Calculated properties

Task: estimate the DFT-HSE06 result for a Sc-for-Al substitution complexed with a Ca-for-Al substitution in 2H-aluminum nitride (charge +1, spin 1, about Cs symmetry, nucleus: Sc with 4 N at 2.02 to 2.08 Å, part of the defect, 4.7 Å from the atom with the most spin) (remark: transition-metal guests' couplings missed their lab check).
Answer: isotropic ⁴⁵Sc hyperfine coupling a -0.14 MHz and axial ⁴⁵Sc hyperfine coupling b (A∥ = a + 2b) 0.11 MHz

Task: estimate the r2SCAN+rVV10 with HSE06 band edges result for a Se-for-Te substitution in α-arsenic tritelluride (on the 4i site with 3 As neighbours at a mean 2.80 Å, in the growth that favours it most, with chemical potentials relative to the elements of -0.23 eV for Se and -0.01 eV for Te) (remark: not checked against measurements).
Answer: formation energy with Fermi level at valence band top (charge +2) 0.50 eV and formation energy with Fermi level at valence band top (charge 0) 0.09 eV

Q: What does harmonic transition-state theory on optB88-vdW//rev-vdW-DF2 give for SiBr3I(ads) → SiBr3(ads) + I(ads) on C54-TiSi2(131) (Si/Ti termination, a < b < c) (remark: the same calculation in rev-vdW-DF2 missed its lab check on barriers; it probably has a faster way to split; no saddle, as the path falls straight to the products)?
A: The log10 of the backward rate constant in s⁻¹ (300 °C, per site at unit coverages) is 0.8 and the log10 of the reaction probability per collision from the gas (300 °C) is 0.0.

Task: estimate the DD-r2SCAN + one-dimensional multiphonon theory with HSE06 coupling result for a Cl-for-C substitution complexed with a C-on-Si antisite defect in 4H-silicon carbide (on the hexagonal site of C and the quasi-cubic site of Si, net spin 0 μB at charge +3 and 1 μB at charge +2, in a metastable form at charge +2) (remark: the repulsion is overstated; such values missed their lab check badly, and real capture can be far faster).
Answer: direct multiphonon capture cross-section at 300 K (hole capture at charge +2) 3.8e-22 cm²

Q: What does DFT-r2SCAN give for cleavage through a sheet of Cd on Rh sites in the (111) plane of Rh in Fm-3m (4.0 Cd per nm² or 1 per 4 primitive cells of the plane, neutral cell, cut between atomic planes 2.19 Å apart) (remark: r2SCAN probably overstates the clean faces' magnetism)?
A: The rigid separation energy (at a rigid opening of 0.25 Å) is 0.389 J/m², the rigid separation energy (at a rigid opening of 0.45 Å) is 0.965 J/m², the rigid separation energy (at a rigid opening of 0.65 Å) is 1.561 J/m², the rigid separation energy (at a rigid opening of 0.9 Å) is 2.216 J/m², the rigid separation energy (at a rigid opening of 1.4 Å) is 3.129 J/m² and the rigid separation energy (at a rigid opening of 2.2 Å) is 3.781 J/m².

Task: estimate the rev-vdW-DF2 result for SiH2CH3 adsorbed on Ni/Si-terminated NiSi(111) precovered with 1.3 iPr-amd per nm² (1.54 nm² cell, iPr-amd: N,N'-diisopropylacetamidinate).
Answer: net Bader charge on the adsorbate -0.01 e, work function change on adsorption 0.03 eV and highest harmonic wavenumber of the adsorbate 3008 cm-1

Task: estimate the RPBE result for cubic NbN (niobium nitride) in Fm-3m (under a constant hydrostatic tension of 2 GPa, in tension along [100], other stresses relaxed, stress and strain counted from the hydrostatic state) (remark: in r2SCAN the structure is unstable, or nearly so, even before it's strained).
Answer: true tensile stress (at 15% tensile strain) 23.0 GPa

Q: What does optB88-vdW//rev-vdW-DF2 give for the reaction Cu(vtms)* → Cu* + vtms* on Al/Cu-terminated θ-CuAl2(101) (vtms: vinyltrimethylsilane, SiC5H12) (remark: the same calculation in rev-vdW-DF2 missed its lab check; the saddle has no imaginary mode on a rigid slab)?
A: The activation barrier from the adsorbed reactant is 0.30 eV.

Task: estimate the r2SCAN+rVV10 result for the band of the bend of CH bonded to two C and Hf (the 6th highest in wavenumber of 6 such; 2 modes per cell) at the reacting site after the step Si-H* + Hf(MeCp)2Me(OMe) → Si-Hf(MeCp)2(OMe)* + CH4 on H-saturated Si(100)-2×1 (two H per dimer, one on each Si) (1.2 nm² cell) (remark: not checked against measurements; the product may have lower forms).
Answer: infrared intensity (per cell, field normal to the surface) 8.5 km/mol

Q: What does HSE06 on r2SCAN geometries give for InP:Sc (F-43m, [Sc] = 1.2×10²¹ cm⁻³, 6.25% of the In sublattice) (periodic array of neutral dopants, at the undoped r2SCAN+rVV10 lattice, no spin-orbit coupling) (remark: not checked against measurements)?
A: The mean energy of the lowest Sc d level in the conduction band (above the valence band edge) is 2.82 eV, the bottom of the lowest Sc d level in the conduction band (above the valence band edge) is 2.52 eV, the top of the lowest Sc d level in the conduction band (above the valence band edge) is 3.05 eV, the filling of the lowest Sc d level in the conduction band is 0.0 % and the share on Sc of the lowest Sc d level in the conduction band is 48 %.

Q: What does LAK on r2SCAN geometries give for an O atom (bonded to 2 In and 2 Zn; 3.76 Å from the defect) at an O vacancy (charge 0; the missing O was bonded to 5 Zn; nearest metals Zn at 1.7 Å, Zn at 1.8 Å, Zn at 2.0 Å, Zn at 2.1 Å and Zn at 2.5 Å) in amorphous indium zinc oxide with an atomic In:Zn ratio of 1:2 (remark: such values missed their lab check; a learned potential made the glass; it may ionize in a larger cell)?
A: The quadrupole coupling C_Q of ¹⁷O is 2.08 MHz.

Task: estimate the HSE06 ΔSCF result for a Ga atom (bonded to 1 H at 1.77 Å, 3 N at 1.98 to 2.09 Å and 1 O at 2.04 Å; bonded to the added H; 0.7 Å into the GaN from the interface at the Ga face (0001) of GaN) at interstitial H (charge -1; 0.1 Å into the amorphous Al2O3 from the interface at the Ga face (0001) of GaN) in a stack of Al2O3 on GaN(0001) (remark: atoms' shifts narrowly missed their lab check; one small model of the interface; the glass has partly ordered).
Answer: core-level Ga 2p binding-energy shift (relative to the mean line inside the GaN without the defect) -0.37 eV

Task: estimate the DFT-HSE06 result for an O vacancy near the interface of HfO2/SiO2 on Si0.75Ge0.25(001) strained to Si (1.3 Å into the amorphous SiO2 from interface 1, the upper (001) face of Si0.75Ge0.25 against SiO2, at a site bonded to 2 Si, Fermi level at the VBM of Si0.75Ge0.25, against O2 molecules) (remark: one site in one model; not checked against measurements).
Answer: formation energy (charge 0) 5.72 eV

Q: What does HSE06+D3(BJ) give for an O vacancy near the interface of amorphous Al2O3 on monolayer WSe2 (3.8 Å into the amorphous Al2O3 from interface 2, at a site bonded to 3 Al) (remark: one site in one model; one charge is only metastable; not converged with the cell's size; a lower structure may be missing; this method missed its lab check)?
A: The transition level above valence band of monolayer WSe2 (+2/+1) is 2.13 eV, the transition level below conduction band of monolayer WSe2 (+2/+1) is -0.38 eV, the transition level above valence band of amorphous Al2O3 (+2/+1) is 4.41 eV and the transition level below conduction band of amorphous Al2O3 (+2/+1) is 1.03 eV.

Task: estimate the r2SCAN on r2SCAN+rVV10 geometries result for a surface O atom (bonded to H and Ti, and to Ga of the adsorbate; donating an H bond to O; 0.1 Å below the adsorbate-free surface's top heavy atom) beside the adsorbed product of the step O-H* + GaMe3 → O-GaMe2* + CH4 on hydroxylated anatase TiO2(001) slab with 4.7 terminally bound OH per nm² of surface (coverage 0.78 per nm²) (remark: the real surface's full reconstruction is left out; the product may have lower forms).
Answer: Bader charge of O (ground state) -1.28 e and Bader charge of O (with the core hole, counting its charge) -0.81 e

Task: estimate the PBEsol on rescaled r2SCAN geometries result for B migration by the interstitial mechanism in Ta4N5 in I4/m (remark: not checked against measurements; the barrier for three-dimensional diffusion is at rougher settings; one hop wasn't confirmed by a DFT saddle, so a barrier may be higher; a lower path may have been missed).
Answer: migration barrier for diffusion in three dimensions (without zero-point energy) 3.69 eV and migration barrier for diffusion in three dimensions (with zero-point energy from r2SCAN) 3.65 eV

Q: What does DFT-r2SCAN give for an O atom (bonded to 2 Ga and 1 Zn; 3.94 Å from the defect) at an O vacancy (charge 0; the missing O was bonded to 1 In, 1 Ga and 2 Zn; nearest metals Zn at 1.6 Å, Zn at 1.7 Å, In at 2.2 Å, Ga at 2.4 Å and Zn at 2.8 Å) in amorphous InGaZnO_x (In/Ga/Zn molar ratio 1/3/6) (remark: not checked against measurements; a learned potential made the glass; with the core hole its sign may differ)?
A: The initial-state O 1s binding-energy shift (relative to its element's mean in the defect-free film) is 0.28 eV and the initial-state O 1s binding-energy shift (relative to the same atom without the defect) is 0.27 eV.

Q: What does HSE06-D3(BJ)//r2SCAN+rVV10 give for the etch step COF2(g) → COF (on 1 Ga and 1 O) + F (on 2 Zn), with the surface's O-Ga and In-O formed (COF2 breaking its C-F bond) on clean amorphous InGaZnO4 surface (1.16 nm² cell) (remark: not checked against measurements; a higher saddle may lie on the way; one patch of a glass that a learned potential made; the path starts from an adduct; the saddle covers only a later part of the step)?
A: The activation barrier (from the adsorbed state) is 0.31 eV, the transition-state energy (relative to the separated reactants) is -0.96 eV and the overall barrier (largest rise from any state to a later one) is 0.31 eV.

Q: What does DFT-HSE06 give for a Bi-for-Dy substitution in bixbyite dysprosia (on the 8a site with 6 O neighbours at a mean 2.28 Å) (remark: spin-orbit coupling matters here, and is left out; the host's gap may be too narrow; 4f levels left out)?
A: The transition level above valence band (+2/0) is 1.86 eV, the transition level below conduction band (+2/0) is 3.60 eV, the transition level above valence band (0/-2) is 4.78 eV and the transition level below conduction band (0/-2) is 0.69 eV.

Q: What does RPBE//r2SCAN+rVV10 give for the ligand transfer F* + B(CH3)3 → CH3* + BF(CH3)2, which hands CH3 to a top Al atom (originally bonded to 5 F) on amorphous AlF3 (1.39 nm² cell) (remark: r2SCAN+rVV10 missed its lab check on barriers; a higher saddle may lie on the way; one site of one small amorphous model)?
A: The activation barrier (from the adsorbed state) is 0.79 eV, the transition-state energy (relative to the separated reactants) is 1.06 eV, the reverse barrier (from the adsorbed products) is 0.66 eV and the overall barrier (largest rise from any state to a later one, desorption included) is 1.06 eV.

Task: estimate the RPBE//rev-vdW-DF2 result for the reaction Cu(acac)* → Cu* + acac* on Al/Cu-terminated η2-CuAl(001) (axes b < c < a) (acac: acetylacetonate).
Answer: activation barrier from the adsorbed reactant 0.17 eV

Q: What does DFT-HSE06 give for Mg on Al's site next to Zr on Al's site in alpha-Al2O3 in R-3c (in its lowest form at each charge) (remark: not checked against measurements)?
A: The change in formation energy at a hydrostatic volume change of -1.5% (charge 0) is 350 meV, the change in formation energy at a hydrostatic volume change of +1.5% (charge 0) is -343 meV, the change in formation energy at -2% biaxial strain in the (001) plane (charge 0) is 798 meV, the change in formation energy at +2% biaxial strain in the (001) plane (charge 0) is -773 meV, the change in formation energy at -1% strain under uniaxial stress along [100] in the most favourable orientation (charge 0) is 126 meV and the change in formation energy at +1% strain under uniaxial stress along [100] in the most favourable orientation (charge 0) is -149 meV.

Task: estimate the HISS result for a Mg-for-Si substitution complexed with a Hf-for-Si substitution in β-silicon nitride (net spin 1 μB at charge -1 and 0 μB at charge -2) (remark: such values missed their lab check).
Answer: vertical emission energy if radiative (electron capture at charge -1) 3.64 eV, vertical photoionization energy (electron release from charge -2) 5.51 eV, vertical emission energy if radiative (hole capture at charge -2) 1.11 eV and vertical photoionization energy (hole release from charge -1) 2.99 eV

Task: estimate the DLPNO-CCSD(T)/CBS//B3LYP-D4 plus ωB97M-V/SMD solvation result for Si–O bond cleavage in Si(OSiH3)F2-OSiH3 (a cluster model of SiO2) by H3PO4 in aqueous solution (no further explicit waters, etchant at 1 mol/L, associative path) (remark: this method missed its lab check).
Answer: Gibbs energy barrier at 25 °C (largest rise from the reactants or any minimum reached first) 73.7 kJ/mol and log10 of the Eyring rate per bond in s⁻¹ (25 °C, 1 mol/L of etchant) -0.1

Q: What does r2SCAN on HSE06 geometries give for a substitutional O impurity complexed with a substitutional Al impurity in cubic C (carbon) in Fd-3m (charge -2, spin 1/2, about C1 symmetry, nucleus: O with 1 C at 1.29 Å and 1 Al at 1.64 Å, part of the defect, 1.88 Å from the atom with the most spin)?
A: The quadrupole coupling eQVzz/h of ¹⁷O is -9.86 MHz and the net spin on the atom (in its Voronoi cell) is 0.107 electrons.

Q: What does harmonic transition-state theory on rev-vdW-DF2 give for the reaction Co(acac)3* → Co(CH3C(O)CHC(CH2)O)(acac)2* + H* on Co/Si-terminated CoSi(100) precovered with 10.2 H per nm² (1.56 nm² cell, acac: acetylacetonate) (remark: this method missed its lab check on clean surfaces' barriers; may be too fast, as any rise to the separated fragments isn't counted)?
A: The log10 of the forward rate constant in s⁻¹ (200 °C) is 0.5, the log10 of the forward rate constant in s⁻¹ (300 °C) is 2.1, the log10 of the forward rate constant in s⁻¹ (400 °C) is 3.2 and the log10 of the reaction probability per collision from the gas (300 °C, if the layer doesn't block it) is -11.3.

Q: What does rev-vdW-DF2 give for the reaction HCOOH* → COOH* + H* on Mo(321) precovered with 7.2 Cl per nm² (1.11 nm² cell) (remark: not checked against measurements; the layer rearranges into a higher form than its reference, and a lower one may exist)?
A: The reaction energy (each species adsorbed separately) is -0.56 eV.

Q: What does r2SCAN-D4//ωB97X-D3(BJ) give for gaseous MnCp(CO)(SMe2)⁻ (quartet, in loosely held pieces, anion of: carbonyl(cyclopentadienyl)(dimethyl sulfide)manganese) (remark: a ground state's spin is unsure)?
A: The electronic energy of the doublet relative to the quartet is -0.16 eV.

Q: What does HSE06 ΔSCF on r2SCAN+rVV10 geometries give for a C atom (in C9H24HfN3; bonded to 3 H and N; one of 3 alike) of the adsorbed product of the step Hf(NEtMe)4 → Hf(NEtMe)3* + NEtMe* on clean α-quartz SiO2(0001), reconstructed with Si–O–Si bridges (coverage 0.70 per nm²) (remark: not checked against measurements; the product may have lower forms)?
A: The core-level C 1s binding-energy shift (relative to C bonded to 3 H and N in gaseous Hf(NEtMe)4, a mean over 4 such atoms) is 0.33 eV.

Q: What does RPBE//r2SCAN+rVV10 give for the reaction S-H* + Ti(NMe2)4 → S-Ti(NMe2)3* + HNMe2 (first ligand exchange) on mixed SH- and H-terminated Ge(100)-(2×1), one of each on every dimer, SH all on one side of the dimer row (1.28 nm² cell) (remark: r2SCAN+rVV10 missed its lab check on barriers; no saddle was found; the barrier from the intact adsorbed state is unknown)?
A: The overall barrier (largest rise from any state to a later one, desorption included) is 0.41 eV.

Task: estimate the RPBE result for Zn ad-cluster of 5 atoms on Al(111) (unreacted with the surface) (remark: the same calculation in r2SCAN+rVV10 missed its lab check; a larger cell may hold a lower, longer shape).
Answer: energy of the heaped or upright form less the flat-lying form 0.23 eV

Q: What does DFT (LDA) give for nitrogen- and hydrogen-codoped monoclinic ZrO2, space group P21/c, with N on 1.56% and H on 1.56% of anion sites (stress-free, Zr32O62NH cell) (remark: not checked against measurements)?
A: The energy relative to the polar Pca21 phase is -46.3 meV per formula unit.